Q: What does MACE-MPA-0 (machine-learned potential) give for rhombohedral Zn4AgAu2 (R-3m)?
A: The polycrystalline shear modulus in the Voigt-Reuss-Hill approximation is 16.05 GPa, the Hill Young's modulus EH is 45.27 GPa, the C11 is 123.5 GPa, the C12 is 81.73 GPa, the C13 is 58.67 GPa and the C33 is 115.5 GPa.

Q: What does HSE06 give for a (101) slab of tetragonal Pt5Fe (P4/mmm) (8.0 Å thick film) (remark: doubtful: it includes the strain energy of another functional's geometry)?
A: The specific surface energy is 1.92 J m-2.

Task: estimate the PET-MAD-S 1.6 (machine-learned potential) result for a neutral Sc vacancy defect (Vac_Sc) in hexagonal Sc3O (P63/mcm) (24-atom supercell, Sc-rich conditions).
Answer: energy of formation 2.03 eV

Task: estimate the PET-OMAD-S (machine-learned potential) result for tetragonal BiMg4K2Rb2Sb3 (I4mm).
Answer: vt (polycrystal) 1.803 km s⁻¹ and θD from the mean sound velocity 186.4 K

Q: What does MACE-MPA-0 (machine-learned potential) give for a neutral O interstitial (O_i) in tetragonal Al6CuTa (P4/mmm) (32-atom supercell, referenced to the pure elements)?
A: The energy of formation is -2.78 eV.

Q: What does PET-OMat-S (machine-learned potential) give for MgIn4Ga4 (I4/mmm) (remark: doubtful: it relaxed to a cell whose proportions differ from the given one's by over 8%)?
A: The C11 is 37.71 GPa, the C12 is 38.39 GPa, the C13 is 32.09 GPa, the C33 is 42.92 GPa and the C44 is 1.51 GPa.

Task: estimate the r2SCAN result for the neutral Al self-interstitial (Al_i) in orthorhombic Al6GaP2As5 (Imm2) (28-site supercell).
Answer: maximum host-atom displacement 1.703 Å

Task: estimate the LDA result for trigonal Ti2ScBa3O9 (P-3m1).
Answer: DOS near EF (about ±0.4 eV) 0.547 states/eV per atom, DOS spin polarization near EF -16.74 % and maximum local spin moment 0.116 μ_B

Task: estimate the LAK result for tetragonal TiZrN2 (P4mm).
Answer: DOS near EF (about ±0.4 eV) 0.390 states/eV per atom

Task: estimate the r2SCAN result for tetragonal Cd4ZnS5 (I-4).
Answer: volume 24.1 Å^3/atom

Task: estimate the r2SCAN result for a (110) slab of tetragonal Al5RhRu4 (P4/mmm) (8.4 Å thick film).
Answer: work function φ 4.78 eV

Task: estimate the r2SCAN result for a (11-20) slab of rhombohedral AgNiPt2 (R-3m) (8.2 Å thick film).
Answer: specific surface energy 1.88 J m-2

Task: estimate the r2SCAN result for Zn replacing W (Zn_W) in δ-tungsten mononitride (P-6m2) (1 of 18 replaced).
Answer: substitution energy -1.03 eV

Q: What does PBEsol give for a (100) slab of orthorhombic ZnMgTe2 (Pnma) (11.2 Å thick film)?
A: The electron affinity (EA) is 4.26 eV.

Q: What does r2SCAN+D3(BJ)-ATM give for a neutral vanadium vacancy defect (Va_V) (site 4 of 4) in triclinic GaV8C4 (P-1) (26-site supercell)?
A: The DOS near EF (about ±0.4 eV) is 0.664 states/eV per atom.

Q: What does HSE03 give for a (010) slab of monoclinic AlGaAsSb (Cm) (5.3 Å thick film)?
A: The work function φ is 4.40 eV.

Q: What does PBEsol give for monoclinic V2NiS4 (C2/m)?
A: The DOS near EF (about ±0.2 eV) is 0.720 states/eV per atom.

Q: What does r2SCAN+D3(BJ) give for a sheet of NbMo3S8 (Cm) (2 layers)?
A: The work function φ is 6.07 eV.

Task: estimate the PBEsol result for W3P2N (P-62c) (remark: doubtful: the cell and its end members may not have kept one structure).
Answer: WN–WP mixing energy (P-6m2 endmembers as reference) 254.3 meV atom⁻¹

Q: What does HSE06 give for Te substituting for Cl in a sheet of HfS2Cl2 (1 in 12)?
A: The substitution energy is 2.75 eV.

Q: What does PBEsol give for a neutral Sn-on-Pb antisite (Sn_Pb) (next to 6 S) in monoclinic SnPb4S4Se (C2/m) (30-atom supercell, referenced to the pure elements)?
A: The energy of formation is 0.20 eV.

Task: estimate the HSE06 result for a (11-20) slab of hexagonal ZnCaSi (P63/mmc) (10.4 Å thick film) (remark: doubtful: this k-mesh is coarse for a metal).
Answer: VBM depth below vacuum 4.15 eV

Q: What does r2SCAN give for monoclinic AlInAu3 (P21/m)?
A: The lattice parameter a is 5.438 Å, the length of lattice vector b is 4.321 Å, the c-axis lattice parameter is 8.085 Å, the volumetric mass density is 12.81 g/cm³, the average distance from each atom to its closest neighbor is 2.676 Å and the β (conventional cell) is 91.53 degrees.

Task: estimate the HISS result for the (110) surface of Cu2SnSSe2 (Cmc21) (11.8 Å film).
Answer: VBM depth below vacuum 6.05 eV

Task: estimate the PBEsol result for Ge replacing Sb (Ge_Sb) in monoclinic Pt7MgSb2P2 (C2/m) (1 of 8 replaced).
Answer: DOS near EF (about ±0.4 eV) 0.391 states/eV per atom

Q: What does LDA give for P replacing Se (P_Se) in tetragonal Ti3Se2 (I4/mmm) (1 of 10 replaced)?
A: The DOS near EF (about ±0.4 eV) is 0.725 states/eV per atom.

Q: What does HSE06 give for a neutral Cu vacancy defect (Vac_Cu) (site 4 of 5) in tetragonal InZnCu14 (P4/mmm) (32-site supercell)?
A: The DOS near EF (about ±0.4 eV) is 0.237 states/eV per atom.

Q: What does r2SCAN give for a neutral Sr vacancy defect (Vac_Sr) (site 1 of 2) in tetragonal AuSr8As5 (I-4) (28-atom supercell, referenced to the pure elements)?
A: The energy of formation is 4.02 eV.

Task: estimate the HSE06 result for a neutral Cu interstitial (Cu_i) in cubic BaSnF6 (barium hexafluorostannate) (Fm-3m) (32-site supercell) (remark: doubtful).
Answer: calculated largest energy gap near the Fermi level 1.717 eV

Q: What does HSE06+D3(BJ) give for rhombohedral Y2CI2 (R-3m)?
A: The calculated largest energy gap near the Fermi level is 1.039 eV and the calculated energy gap between occupied and unoccupied states is 1.039 eV.

Q: What does r2SCAN+rVV10 give for Mg replacing Bi (Mg_Bi) (site 1 of 2) in trigonal GeBi4Te7 (P-3m1) (1 of 12 replaced)?
A: The substitution energy is -0.75 eV.

Task: estimate the r2SCAN result for La replacing Ba (La_Ba) in tetragonal Sn2Ag2Ba (I4/mmm) (1 of 5 replaced).
Answer: DOS near EF (about ±0.4 eV) 0.359 states/eV per atom